Simulation summary

- Ir2Fe3Y [P6/mmm]: r²SCAN G-modulus 57 GPa, Young's modulus 153 GPa